Computed values

Compound, Case, Functional, Remark, Result
"hydroxylated α-cristobalite SiO2(101) (single silanols, 4.9 OH/nm²)", "band of the twist of CH2 bonded to C and N (mixed with the wag of CH2 bonded to two C; the higher in wavenumber of 2 such; one mode per cell) at the reacting site after the step O-H* + SiMe3(NC4H8) → O-SiMe2(NC4H8)* + CH4, slab model with a cell area of 1.6 nm²", r2SCAN+rVV10, not checked against measurements; the product may have lower forms, "infrared intensity (per cell, field normal to the surface) 2.5 km/mol"
(0001) surface of β-Si3N4 bearing 6.0 NH2 and 6.0 NH per square nanometer, "band of the wag of NH2 bonded to Hf and Si (mixed with the rock of NH2 bonded to Si; twist of NH2 bonded to Hf and Si; the higher in wavenumber of 2 such; one mode per cell) at the reacting site after the step N-HfCl(NH2)2* + NH3 → N-Hf(NH2)3* + HCl (earlier: HfCl4 binds at N-H and loses Cl as HCl, then NH3 replaces the grafted group's Cl with NH2, releasing HCl (twice)), slab model with a cell area of 1.5 nm²", DFT (PBEsol), not checked against measurements; the product may have lower forms, "infrared intensity (per cell, field normal to the surface) 30 km/mol"
otherwise pristine 2×1-reconstructed silicon (001) surface, "band of the bend of SiH bonded to two Si and Sn (the lower in wavenumber of 2 such; one mode per cell) at the reacting site before the step H* + H* → H2(g) (at the two atoms of one dimer (Si-H and Sn-H)), slab model with a cell area of 2.4 nm²", DFT (PBEsol), "not checked against measurements; rough, from few k-points", "infrared intensity (per cell, summed over both in-plane directions) 140 km/mol"